{"compound": "Zn2AuInO4", "space_group": "R-3m, No. 166", "method": "r2SCAN", "compression modulus [GPa]": 145}
{"compound": "Sc4TiMn2Ni", "space_group": "R-3m, No. 166", "method": "r2SCAN", "compression modulus [GPa]": 74}
{"compound": "AgInI4", "space_group": "I-4", "method": "r2SCAN", "compression modulus [GPa]": 7}
{"compound": "Li3Mn4CuP4", "space_group": "P4/nmm, No. 129", "method": "r2SCAN", "compression modulus [GPa]": 61}
{"compound": "HgZnS2", "space_group": "Pna21", "method": "r²SCAN+rVV10", "compression modulus [GPa]": 71}
{"compound": "Cs20P6SI14", "space_group": "P-3", "method": "r2SCAN", "compression modulus [GPa]": 9}
{"compound": "RbLi(NO3)2", "space_group": "P212121, No. 19", "method": "r2SCAN", "compression modulus [GPa]": 13}
{"compound": "NbIr2Zn", "space_group": "I4/mmm, No. 139", "method": "r2SCAN", "compression modulus [GPa]": 262}
{"compound": "Ge3MoO8", "space_group": "C2/m, No. 12", "method": "r2SCAN", "compression modulus [GPa]": 251}
{"compound": "MnPtSi2", "space_group": "P21/m, No. 11", "method": "PBEsol", "compression modulus [GPa]": 198}
{"compound": "Fe2P3O10Cl", "space_group": "Pc, No. 7", "method": "r2SCAN", "compression modulus [GPa]": 39}
{"compound": "KCo3Ru4O12", "space_group": "P-1, No. 2", "method": "r2SCAN", "compression modulus [GPa]": 136}
{"compound": "K9Co7O16", "space_group": "P2, No. 3", "method": "r²SCAN+U", "compression modulus [GPa]": 50}
{"compound": "Sr4Ti4O11", "space_group": "Amm2, No. 38", "method": "r2SCAN", "compression modulus [GPa]": 163}
{"compound": "Li2Hg2O2(O2)", "space_group": "P-1", "method": "r2SCAN", "compression modulus [GPa]": 56}
{"compound": "Zr3Cd2B4", "space_group": "R-3m, No. 166", "method": "r2SCAN", "compression modulus [GPa]": 137}